r²SCAN run on IrRuLaP2 [P4/nmm, tetragonal] finished: Re(ε) at 633 nm = 4.5, imaginary permittivity ε″ at 633 nm = 13
r²SCAN run on monoclinic praseodymium aluminium borate finished: C11 = 264 GPa, C12 = 179 GPa, C13 = 142 GPa, C22 = 401 GPa, C23 = 131 GPa, C33 = 289 GPa
r²SCAN run on RuLa4Ge [C2/c, monoclinic] finished: formation energy = -0.5 eV/atom
r²SCAN run on Ga3PdRh4 [P4/mmm, tetragonal] finished: R at λ = 450 nm = 53 %, R at λ = 550 nm = 55 %, R at λ = 633 nm = 57 %, R at λ = 650 nm = 57 %
r²SCAN run on IrZrMg2 [F-43m, cubic] finished: R at λ = 450 nm = 60 %, R at λ = 550 nm = 55 %, R at λ = 633 nm = 49 %, R at λ = 650 nm = 48 %
r²SCAN run on Sn3NiMg [C2/m, monoclinic] finished: DOS at E_F with SOC = 0.38 per eV per atom
r²SCAN run on AlMgY3S7 [P6_3, hexagonal] finished: K/μ = 1.55, P-wave velocity V_P = 5.65 km s⁻¹, transverse acoustic velocity = 3.33 km s⁻¹, v_m = 3.69 km s⁻¹, Debye temperature = 398 K, minimal lattice thermal conductivity (k_min) = 0.90 W m-1 K-1
r²SCAN run on calcium thioaluminate [Fddd, orthorhombic] finished: c-axis hole effective mass = 0.50 m_e, b-axis hole effective mass = 1.6 m_e, hole effective mass along the a axis = 2.3 m_e
r²SCAN run on Ca5AuPb4 [P4/mmm] finished: mean Bader charge on calcium atoms = 1.34 e, mean Bader charge on gold atoms = -1.46 e, mean Bader charge on lead atoms = -1.31 e
r2SCAN+rVV10 run on C16H14CoN2O5 [P-1, triclinic] finished: closest H–O contact distance = 0.99 Å, closest H–C contact distance = 1.08 Å, closest C–O contact distance = 1.25 Å, closest N–C contact distance = 1.33 Å, closest C–C contact distance = 1.36 Å, closest Co–O contact distance = 2.03 Å
r²SCAN run on Eu3BiHf4O14 [R-3m] finished: average Bader volume per Eu atom = 15.3 Å^3, average Bader volume per Bi atom = 17.2 Å^3, average Bader volume per Hf atom = 9.9 Å^3, average Bader volume per O atom = 13.9 Å^3
r²SCAN run on BaNb2O6 [Pmma] finished: effective mass of electrons = 0.69 m_e
r2SCAN+rVV10 run on LiOTf [P2_1/c, monoclinic] finished: effective mass of electrons = 1.30 m_e
r²SCAN run on Ru5WSc4 [P4/mmm, tetragonal] finished: D(E_F) = 0.49 per eV per atom
HSE06 run on CsRbZnF5 [Pmmm] finished: magnitude of the largest Zn magnetic moment within atomic spheres = 0.31 μ_B, magnitude of the largest F magnetic moment within atomic spheres = 0.18 μ_B
r²SCAN run on LiAg2VS4 [I-42m] finished: formation energy = -0.7 eV/atom